We ran r²SCAN on Mg2NaRbP2 (space group P4mm, tetragonal) and found that its unit-cell edge length a is 4.375 Å and its c lattice constant is 7.898 Å. When AlAg5 (space group P-62m, hexagonal) is calculated with r²SCAN, the unit-cell edge length a is 4.984 Å, the c lattice constant is 4.701 Å, the volumetric mass density is 9.297 g/cm^3, the nearest-neighbor distance averaged over all atoms is 2.841 Å and the shortest interatomic distance d_min is 2.810 Å. We ran HSE on sodium tricyanomethanide (space group P-1, triclinic) and found that its unit-cell edge length a is 3.834 Å, its length of lattice vector b is 7.770 Å and its c lattice constant is 9.266 Å. We ran r²SCAN on ZnNi5P (space group P4/mmm, tetragonal) and found that its unit-cell edge length a is 3.561 Å and its c lattice constant is 6.204 Å.